Simulation summary

Formula, System, Functional, Remark, Result
Si(111):H (1 H per top Si), "etch step (*Si)GeH(OH)2 + HCl(g) → *SiH + GeHCl(OH)2(g) (HCl breaking the last Ge-Si back bond), 1.15 nm² supercell", HSE06-D3(BJ)//r²SCAN+rVV10 with a ωB97M-V cluster correction, not checked against measurements, reactant adsorption energy (negative if bound) -0.32 eV; energy of the separated products relative to the separated reactants -0.25 eV; energy change on forming the adsorbed products from the separated reactants -0.53 eV; desorption energy of the gas-phase product 0.28 eV
hydroxylated α-cristobalite SiO2(101) with 4.9 single silanols per nm², "reaction O-AlMe(OiPr)* + H2O → O-Al(OH)(OiPr)* + CH4 (co-reactant's ligand exchange; following O-H* + AlMe2(OiPr) → O-AlMe(OiPr)* + CH4; the grafted Al is bonded to one O and one OH of the surface), surface cell area 1.63 nm²", r²SCAN+rVV10, not checked against measurements, "adsorption energy before reaction (negative if bound) -0.93 eV; overall reaction energy, from separated reactants to separated products -1.49 eV; pre-desorption reaction energy, from separated reactants to adsorbed products -1.66 eV; desorption energy of the gaseous product 0.17 eV"